First-principles data

We ran learned potential, on a structure that it relaxed and DFT didn't on a (103)-oriented surface of NdNi₂Si₂ (I4/mmm) and found that its adsorption energy of H by a learned potential, which relaxed the structure is -0.47 eV, its adsorption energy of N by a learned potential, which relaxed the structure is -1.06 eV and its adsorption energy of H less that of N by a learned potential, which relaxed the structure is 0.59 eV.